First-principles data

rev-vdW-DF2 predicts that Al(C2H5)3F adsorbed on IrAl(110) exposing both Al and Ir atoms (remark: a bond is so stretched that an adsorbate may be little more than its pieces) has a net QTAIM charge on the adsorbate of -0.10 e, a ΔWF on adsorption, 1.02 nm² per adsorbate of -0.76 eV and a harmonic ν_max of the adsorbate of 3017 cm^-1. RPBE on rescaled PBEsol geometries predicts that atomic sulfur adsorbed on the (111) surface of Ni (nickel) in Fm-3m (unreconstructed, with the A step (close-packed, with a square microfacet), on the vicinal (557) surface with terraces 12.0 Å wide, one S per 7.3 Å of step, with S at the step, bonded to 2 Ni of the step's foot, 2 Ni of the step's edge and 1 Ni of the terrace) has a magnetic moment on the S atom of 0.1 μ_B. r²SCAN-D4//ωB97X-D3(BJ) gives the gas-phase dissociative ionization e⁻ + HfCpH → HfH⁺ + Cp + 2 e⁻ (remark: not checked against measurements; a ground state's spin is unsure; a structure keeps a stray imaginary mode) a thermochemical threshold at 0 K of 11.33 eV. optB88-vdW//r²SCAN+rVV10 predicts that HfCl4 adsorbed on a full inhibitor layer of pivalic acid (bound by tBuCOOH + OH* → C5H9O2* + H2O; 2.8 per nm²) on amorphous SiO2 film surface with an areal OH density of 4.1/nm² (simulation cell cross-section 1.45 nm²) (remark: not checked against measurements; one patch of a glass that a learned potential made; the slab has a lower form) has an adsorption energy for molecular (undissociated) adsorption, negative if favourable of -1.17 eV. DFT (r2SCAN) gives the Zn_i defect in Al7BN8 in Cm (atomically ordered alloy) (remark: the guest may have taken a host atom's site) a net atomic charge of Zn from Bader analysis, defect charge state +1 of 1.09 e. LAK on r²SCAN geometries gives an O atom (bonded to 1 In, 2 Ga and 1 Zn; 2.71 Å from the defect) at an O vacancy (charge 0; the missing O was bonded to 3 In and 1 Ga; nearest metals Ga at 1.8 Å, In at 2.0 Å, In at 2.3 Å, In at 2.6 Å and Ga at 3.6 Å) in amorphous InGaZnO4 (remark: such values missed their lab check; a learned potential made the glass; it may ionize in a larger cell) a ¹⁷O quadrupolar coupling constant C_Q of -1.92 MHz. DFT (r2SCAN) gives the Mn_Zn defect in B4 zinc oxide (total spin moment of 4 μB in the +1 charge state and 5 μB in the 0 charge state) (remark: such values missed their lab check) a ħω_eff, charge state q = +1, along the +1/0 configuration coordinate of 34 meV, a lattice relaxation energy in charge state 0, starting from the relaxed structure of charge state +1 of 0.90 eV, an electron–phonon coupling strength (Huang–Rhys factor) in charge state 0, from the geometry of charge state +1 of 23 and a ħω_eff, charge state q = 0, along the +1/0 configuration coordinate of 34 meV. rev-vdW-DF2 predicts that a lone F adatom on free-standing phosphorene-like (puckered) monolayer SnS (remark: such values missed their lab check) has a trap level Et − Ev (+/−) of 0.48 eV, a trap depth Ec − Et (+/−) of 1.03 eV and an ε(+1/-1) − E_vac of -4.31 eV. transition-state theory on r²SCAN+rVV10 predicts that the reaction [C4H9O3P]H* + MoCl5 → [C4H9O3P]MoCl4* + HCl at a full inhibitor layer of butylphosphonic acid (bound by BuPO3H2 → PC4H10O3* + ½ H2; 5.6 per nm²), less one molecule per cell, on TiN(100) (clean surface) (surface cell area 1.78 nm², p = 10 Pa) (remark: not checked against measurements; an unconfirmed saddle; each molecule is taken to wait as the bound ion; other bonds change too; the adsorbed precursor is ionized, so this holds only at about one per cell; the separated products may be too high; with estimated vibrations) has a log10 of the net turnover frequency in s⁻¹ at 250 °C, neglecting competing reactions of 1.2, a log10 of the net turnover frequency in s⁻¹ at 400 °C, neglecting competing reactions of 2.4 and a log10 of the net turnover frequency in s⁻¹ at 550 °C, neglecting competing reactions of 1.6. transition-state theory on rev-vdW-DF2//r²SCAN+rVV10 gives the reaction O-Hf(C5H5)(NMe2)2* + O3 → O-Hf(NMe2)2(C5H5O3)* (oxidant's insertion; following O-H* + HfCp(NMe2)3 → O-Hf(C5H5)(NMe2)2* + HNMe2; the grafted Hf is bonded to two O of the surface) on hydroxylated monoclinic HfO2(-111) with 2.3 terminal and 2.3 bridging OH/nm² (periodic surface cell, 1.31 nm²) (remark: not checked against measurements; a barrierless path may exist; one determinant describes ozone poorly) a log10 of the gas-surface reaction rate in s⁻¹ per free site at a reactant gas pressure of 1 Torr and 100 °C of 1.1, a log10 of the gas-surface reaction rate in s⁻¹ per free site at a reactant gas pressure of 1 Torr and 200 °C of 1.2, a log10 of the gas-surface reaction rate in s⁻¹ per free site at a reactant gas pressure of 1 Torr and 300 °C of 1.3, a log10 of the gas-surface reaction rate in s⁻¹ per free site at a reactant gas pressure of 1 Torr and 400 °C of 1.4, a log10[k(100 °C)/s⁻¹], starting from the adsorbed state of 8.2 and a log10[k(200 °C)/s⁻¹], starting from the adsorbed state of 8.9. r²SCAN+rVV10 predicts that one Ru atom on substrate-free graphene with a complex of one C vacancy and 3 N substitutionals on its rim sites (transition-state structure for through-plane migration across the sheet) has an out-of-plane distance from the centre plane of the sheet of 0.34 Å, a Bader partial charge of ruthenium of 0.93 e, a Hirshfeld moment on Ru of 0.69 μ_B, a spin moment of the whole cell (N↑ − N↓) of 1 μ_B, a nearest-neighbor Ru–N distance of 1.82 Å and a nearest-neighbor Ru–C distance of 2.33 Å. DFT (r2SCAN) predicts that H migration by the interstitial mechanism in MgO in Fm-3m (path: the lowest for long-range travel, charge -1) (remark: not checked against measurements) has a migration energy Em at ΔV/V0 = -1.5% (hydrostatic) of 0.976 eV, a migration energy Em at ΔV/V0 = +1.5% (hydrostatic) of 0.872 eV, a lowest migration barrier over all orientations under -2% biaxial strain in the (001) plane of 0.792 eV, a lowest migration barrier over all orientations under +2% biaxial strain in the (001) plane of 0.560 eV, a migration energy at -1% strain under uniaxial stress along [110], most favorable orientation of 0.904 eV and a migration energy at +1% strain under uniaxial stress along [110], most favorable orientation of 0.772 eV. DFT (r2SCAN) predicts that ZnO (P63mc) with Cd on 2.78% of the Zn sites (1.2×10²¹ cm⁻³) (periodic array of neutral dopants, at the undoped r2SCAN lattice, no spin-orbit coupling) (remark: not checked against measurements) has a dopant-induced VB edge shift (host-core reference) of 0.020 eV, a spectral weight PKm(k) of the valence band edge state of 97 %, a projection of the VBM state onto Cd of 0.8 %, a shift of the conduction band minimum on doping, referenced to the host atomic cores of -0.029 eV, an unfolded spectral weight of the conduction band minimum of 100 % and a Cd character at the bottom of the conduction band of 3.2 %. PBE0-D3(BJ)//ωB97X-D3(BJ) predicts that the gas-phase dissociation GaHMe → GaMe + H (remark: not checked against measurements) has an energy required to break the bond at T = 0 K of 1.60 eV. HISS predicts that the As_Si defect in β-silicon nitride (total spin moment of 0 μB in the +1 charge state and 1 μB in the 0 charge state) (remark: one charge is never the lowest (negative U); such values missed their lab check) has a full width at half maximum of the emission band at 0 K for hole capture at charge 0 of 0.75 eV. PBEsol ΔSCF on r²SCAN+rVV10 geometries gives a C atom (bonded to 2 C, and to 2 Ru of the surface; one of 2 alike) of intact adsorbed 3-hexyne on Ru(0001), with a quarter layer of O in hcp hollows (2×2) (coverage 0.99 per nm²) (remark: not checked against measurements) a core-level C 1s binding-energy shift (relative to C bonded to 2 C in gaseous hexyne, after adding the adsorbate-free surface's work function) of -0.83 eV.